Within r2SCAN meta-GGA, Sc6InP2S3 in C2/m is found to have an electrons per atom (filled shells, Sc 3d) of 1.9, a band centre from the Fermi level (filled shells, Sc 3d) of -3.02 eV, an electrons per atom (filled shells, In 5s) of 1.3, a band centre from the Fermi level (filled shells, In 5s) of -5.78 eV, an electrons per atom (filled shells, In 5p) of 2.5 and a band centre from the Fermi level (filled shells, In 5p) of -1.68 eV.
monoclinic PbFe2(AsO4)2(OH)2 in C2/m was studied in r2SCAN+U, where its electrons per atom (filled shells, H 1s) equals 0.3, its band centre from the valence band top (filled shells, H 1s) equals -6.24 eV, its electrons per atom (filled shells, As 4s) equals 0.5, its band centre from the valence band top (filled shells, As 4s) equals -9.00 eV, its electrons per atom (filled shells, As 4p) equals 1.2 and its band centre from the valence band top (filled shells, As 4p) equals -5.12 eV.